compound & space group & case & theory & remark & E$_{vac}$ − E$_{F}$ [eV] & experiment \\
\hline
orthorhombic Sr-Ag-In-Ga compound SrAg$_{2}$InGa(0 1 0) slab & Imm2 & 8.9 Å film & r2SCAN+SOC & - & 3.47 & - \\
tetragonal hafnium vanadium nitride (Hf$_{4}$VN$_{4}$) & I4/m & (1 1 0) facet, 9.8 Å film & r2SCAN+SOC & - & 2.84 & - \\
Hf2NbMoC4 & R3m & (11-20) surface, 4.8 Å film & PBEsol & - & 3.92 & - \\
rhombohedral Y-Rh-Pd-Ga compound YRh$_{2}$PdGa$_{4}$(11$\bar{2}$0) slab & R$\bar{3}$m & 10.5 Å film & WC & - & 4.25 & - \\
Ti2CSb & R-3m & (11-20) surface, 4.8 Å film & r2SCAN+rVV10 & - & 4.23 & - \\
tetragonal Sc-Ru-Zn compound Sc$_{2}$RuZn$_{2}$(1 1 0) slab & I4/mmm & 6.8 Å film & PBEsol & - & 4.15 & - \\
Au-Ag-Sn compound Au$_{4}$AgSn & - & (010) surface slab, about 13 Å thick (on the ordered crystal's own axes), with Pd for the outermost Au & r²SCAN & - & 4.54 & - \\
trigonal Mn-Co compound MnCo(10$\bar{1}$0) slab & P$\bar{3}$m1 & 6.3 Å film & AM05 & doubtful & 4.49 & - \\
Co-Pt-Ni compound Co$_{2}$PtNi$_{2}$ & - & (110) surface slab, about 7 Å thick (on the ordered crystal's own axes) & r²SCAN & - & 4.88 & - \\
NbW3Mo2 & Imma & (110) surface, 8.1 Å film & rev-vdW-DF2 & - & 4.10 & - \\
Ti2NbSb & P4/mmm & (110) surface, 9.7 Å film & HSE06 & - & 4.28 & - \\
SrMgCu2Zn2 & P-3m1 & (11-20) surface, 4.3 Å film & r²SCAN & - & 3.62 & - \\
tetragonal Rh-Pd-Zn-Al compound RhPdZnAl(1 1 0) slab & P4mm & 4.3 Å film & r²SCAN & - & 4.71 & - \\
MgHf2Ni2 & - & (100) film, about 7 Å thick (on the ordered crystal's own axes), with Zr for the outermost Hf & r²SCAN & - & 3.76 & - \\
Ag-In compound Ag$_{2}$In & - & (101) surface slab, about 8 Å thick ({610} on the underlying cubic axes), with Au for the outermost In & PBEsol & - & 4.55 & - \\
tetragonal Mg-Pd-Cu compound Mg$_{5}$PdCu$_{4}$(1 1 0) slab & P4/mmm & 4.4 Å film & r²SCAN & - & 3.63 & - \\
tetragonal lanthanum yttrium selenide (La$_{4}$YSe$_{5}$) & I4/mmm & (1 1 0) facet, 6.0 Å film & r2SCAN+rVV10 & - & 2.71 & - \\
orthorhombic Pd-In-Ga compound Pd$_{8}$InGa$_{2}$(0 0 1) slab & Immm & 18.2 Å film & PBEsol & - & 4.94 & - \\
L21 Au$_{2}$GdIn(1 1 0) slab & - & 4.9 Å film & PBEsol+SOC & - & 3.92 & - \\
Pd5Cu2Sb & I4/mmm & (100) surface, 10.1 Å film & r2SCAN+SOC & - & 4.65 & - \\
tetragonal Sr-Mg-Ag compound SrMg$_{4}$Ag$_{2}$(0 0 1) slab & P4$_{2}$/mnm & 9.1 Å film & vdW-DF-C09 & - & 2.87 & - \\
Ga-III & I4/mmm & (100) surface, 11.2 Å film & PBEsol & - & 4.21 & Ga (orthorhombic, Cmce): work function = 4.2 eV \\
orthorhombic tantalum niobium germanide (TaNb$_{2}$Ge$_{6}$) & C222 & (0 0 1) facet, 13.5 Å film & HSE06 & - & 4.33 & - \\
monoclinic C$_{2}$N$_{2}$Ti$_{5}$V$_{3}$(0 1 0) slab & Cm & 6.8 Å film & LDA & - & 3.08 & - \\